Calculated properties

HSE06 predicts that Rh5MgAl4 in P4/mmm (remark: doubtful: it includes the strain energy of another functional's geometry) has a formation energy of -1.27 eV per atom.
r²SCAN predicts that Nb2IrGa3 in R-3m has a formation energy of -0.46 eV per atom.